First-principles data

UBi<sub>2</sub>Na<sub>3</sub>Te<sub>6</sub> in C2/m, no. 12 by r2SCAN+rVV10 => nearest neighbours (Bi–Te) 3.14 Å, nearest neighbours (U–Te) 3.18 Å, nearest neighbours (Na–Te) 3.19 Å
InZnHfMg in Pmmm, no. 47 by r2SCAN => nearest neighbours (Hf–Zn) 2.98 Å, nearest neighbours (Mg–In) 2.98 Å
Sr5Al2Sb6 in Pnma by r2SCAN+rVV10 => nearest neighbours (Al–Sb) 2.66 Å, nearest neighbours (Sb–Sb) 2.90 Å, nearest neighbours (Sr–Sb) 3.18 Å
AuKS in Cmcm, no. 63 by r2SCAN+rVV10 => nearest neighbours (Au–S) 2.32 Å, nearest neighbours (K–S) 3.19 Å
MAB phase AlMo<sub>2</sub>B<sub>2</sub> by r2SCAN => nearest neighbours (B–B) 1.83 Å, nearest neighbours (Mo–B) 2.31 Å, nearest neighbours (Al–B) 2.38 Å
Cs3AgO2 in Pnnm by r2SCAN+rVV10 => nearest neighbours (Ag–O) 2.02 Å, nearest neighbours (Cs–O) 2.85 Å
Cu2ZnO3 in Pmmn by r2SCAN => nearest neighbours (Cu–O) 1.92 Å, nearest neighbours (Zn–O) 2.03 Å
In<sub>6</sub>Pd<sub>4</sub>Sr in I-42m, no. 121 by r2SCAN => nearest neighbours (Pd–In) 2.66 Å, nearest neighbours (Sr–Pd) 3.35 Å
Ga<sub>3</sub>Au<sub>4</sub>YSr<sub>2</sub> in P-4m2, no. 115 by r2SCAN => nearest neighbours (Au–Ga) 2.54 Å, nearest neighbours (Y–Au) 2.87 Å, nearest neighbours (Sr–Au) 3.40 Å
Y<sub>3</sub>Ca in P-6m2, no. 187 by r2SCAN => nearest neighbours (Y–Y) 3.56 Å, nearest neighbours (Ca–Ca) 3.68 Å
Bi<sub>2</sub>Y<sub>2</sub>Cs<sub>2</sub>S in I4/mmm, no. 139 by r2SCAN+rVV10 => nearest neighbours (Y–S) 2.64 Å, nearest neighbours (Y–Bi) 3.34 Å, nearest neighbours (Cs–S) 3.55 Å
PtNa<sub>6</sub>F<sub>12</sub> in P-1, no. 2 by r2SCAN => nearest neighbours (Pt–F) 1.94 Å, nearest neighbours (F–F) 1.99 Å, nearest neighbours (Na–F) 2.15 Å